AgCuPdO2 (#3) | r²SCAN | average volume per atom 13 Å³ per atom
La2Sc3Ni5 (#63) | r²SCAN | average volume per atom 19 Å³ per atom
MgAu4Al3 (R3) | r²SCAN | magnetization M 0.0 μB/atom
MnZn2As2 (#137) | r²SCAN | theoretical E_g (direct) 0.62 eV
Fe3RhSi4 (#146), (10-11) slab | r²SCAN | E_surf 1.9 J m⁻²
SrZr2NbN5 (Pbca) | r²SCAN | magnetization M 0.0 μB/atom
Pt3Au4O8 (#166) | the learned potential PET-MAD, at its own relaxed structure and not DFT's | volume V after geometry optimisation with a machine-learned force field 13.53 Å³ per atom | MLIP formation energy (MLIP-relaxed structures) -0.335 eV per atom | MLIP energy above competing phases (MLIP-relaxed structures) 61 meV per atom
Sc6Ga2N (Fm-3m) | r²SCAN (remark: the magnetic order is undecided) | magnetization M 0.1 μB/atom